Simulation summary

| formula | symmetry | theory | result |
|---|---|---|---|
| YNiSi3 | I4mm | r2SCAN meta-GGA | electric field gradient Vzz at Y 0.76 ×10²¹ V/m²; Y quadrupolar asymmetry parameter ηQ 0.00; electric field gradient Vzz at Ni -0.77 ×10²¹ V/m²; Ni quadrupolar asymmetry parameter ηQ 0.00; magnitude of CQ(Ni) 3.02 MHz; highest Ni NQR frequency 1.51 MHz |
| F5SbZn | P21/c, no. 14 | r2SCAN meta-GGA | electric field gradient Vzz at Zn 4.44 ×10²¹ V/m²; Zn quadrupolar asymmetry parameter ηQ 0.50; magnitude of CQ(Zn) 13.1 MHz; highest Zn NQR frequency 3.76 MHz; electric field gradient Vzz at Sb -24.5 ×10²¹ V/m²; Sb quadrupolar asymmetry parameter ηQ 0.04 |
| HfTi2C | R-3m | r2SCAN meta-GGA | electric field gradient Vzz at Hf -6.80 ×10²¹ V/m²; Hf quadrupolar asymmetry parameter ηQ 0.00; magnitude of CQ(Hf) 554 MHz; highest Hf NQR frequency 119 MHz; electric field gradient Vzz at Ti 0.24 ×10²¹ V/m²; Ti quadrupolar asymmetry parameter ηQ 0.00 |
| Ba3FeN3 | P63/m, no. 176 | r2SCAN meta-GGA | electric field gradient Vzz at Ba 12.1 ×10²¹ V/m²; Ba quadrupolar asymmetry parameter ηQ 0.15; magnitude of CQ(Ba) 69.1 MHz; highest Ba NQR frequency 34.7 MHz; electric field gradient Vzz at Fe -3.05 ×10²¹ V/m²; Fe quadrupolar asymmetry parameter ηQ 0.00 |
| Ge2LaYZn2 | P63/mmc, no. 194 | r2SCAN meta-GGA | electric field gradient Vzz at Zn 1.81 ×10²¹ V/m²; Zn quadrupolar asymmetry parameter ηQ 0.00; magnitude of CQ(Zn) 5.35 MHz; highest Zn NQR frequency 1.60 MHz; electric field gradient Vzz at Ge -3.57 ×10²¹ V/m²; Ge quadrupolar asymmetry parameter ηQ 0.00 |
| CuGaGeZr | P4/nmm, no. 129 | r2SCAN meta-GGA | electric field gradient Vzz at Zr 1.42 ×10²¹ V/m²; Zr quadrupolar asymmetry parameter ηQ 0.00; magnitude of CQ(Zr) 6.04 MHz; highest Zr NQR frequency 1.81 MHz; electric field gradient Vzz at Cu 0.00 ×10²¹ V/m²; electric field gradient Vzz at Ga -3.59 ×10²¹ V/m² |
| CaIn6Ga | P4/mmm | r2SCAN meta-GGA | electric field gradient Vzz at Ca -0.01 ×10²¹ V/m²; electric field gradient Vzz at Ga -3.80 ×10²¹ V/m²; Ga quadrupolar asymmetry parameter ηQ 0.00; magnitude of CQ(Ga) 15.7 MHz; highest Ga NQR frequency 7.85 MHz |
| Co7Zn | Fm-3m, no. 225 | r2SCAN meta-GGA | electric field gradient Vzz at Zn 0.00 ×10²¹ V/m² |
| AuHfSi | Pnma, no. 62 | r2SCAN meta-GGA | electric field gradient Vzz at Hf -7.15 ×10²¹ V/m²; Hf quadrupolar asymmetry parameter ηQ 0.68; magnitude of CQ(Hf) 583 MHz; highest Hf NQR frequency 119 MHz; electric field gradient Vzz at Si 2.83 ×10²¹ V/m²; Si quadrupolar asymmetry parameter ηQ 0.31 |
| C16H17NO2 | P-1 | r2SCAN+rVV10 | electric field gradient Vzz at N -6.08 ×10²¹ V/m²; N quadrupolar asymmetry parameter ηQ 0.07; magnitude of CQ(N) 3.00 MHz; highest N NQR frequency 2.30 MHz |
| Fe2Ga3Ti3 | P-62m, no. 189 | r2SCAN meta-GGA | electric field gradient Vzz at Ti 4.02 ×10²¹ V/m²; Ti quadrupolar asymmetry parameter ηQ 0.01; magnitude of CQ(Ti) 24.0 MHz; highest Ti NQR frequency 5.14 MHz; electric field gradient Vzz at Fe -0.25 ×10²¹ V/m²; Fe quadrupolar asymmetry parameter ηQ 0.00 |
| CaAg2Au4Sn | R-3m | r2SCAN meta-GGA | electric field gradient Vzz at Ca 0.59 ×10²¹ V/m²; Ca quadrupolar asymmetry parameter ηQ 0.00; magnitude of CQ(Ca) 0.586 MHz; highest Ca NQR frequency 0.126 MHz; electric field gradient Vzz at Ag -1.37 ×10²¹ V/m²; Ag quadrupolar asymmetry parameter ηQ 0.00 |
| AuO2Y | R-3m, no. 166 | r2SCAN meta-GGA | electric field gradient Vzz at Y 13.2 ×10²¹ V/m²; Y quadrupolar asymmetry parameter ηQ 0.00; electric field gradient Vzz at O 8.55 ×10²¹ V/m²; O quadrupolar asymmetry parameter ηQ 0.00; magnitude of CQ(O) 5.29 MHz; highest O NQR frequency 1.59 MHz |
| NaClO4 | Pnma | r2SCAN meta-GGA | electric field gradient Vzz at Na -0.50 ×10²¹ V/m²; Na quadrupolar asymmetry parameter ηQ 0.02; magnitude of CQ(Na) 1.26 MHz; highest Na NQR frequency 0.631 MHz; electric field gradient Vzz at Cl 0.41 ×10²¹ V/m²; Cl quadrupolar asymmetry parameter ηQ 0.10 |
| Mg2HfFe9 | R-3m | r2SCAN meta-GGA | electric field gradient Vzz at Mg 0.33 ×10²¹ V/m²; Mg quadrupolar asymmetry parameter ηQ 0.00; magnitude of CQ(Mg) 1.59 MHz; highest Mg NQR frequency 0.476 MHz; electric field gradient Vzz at Hf 23.2 ×10²¹ V/m²; Hf quadrupolar asymmetry parameter ηQ 0.00 |
| AgMnO4 | P21/c, no. 14 | r2SCAN meta-GGA | electric field gradient Vzz at Ag 2.44 ×10²¹ V/m²; Ag quadrupolar asymmetry parameter ηQ 0.37; electric field gradient Vzz at Mn 0.51 ×10²¹ V/m²; Mn quadrupolar asymmetry parameter ηQ 0.78; magnitude of CQ(Mn) 4.08 MHz; highest Mn NQR frequency 1.12 MHz |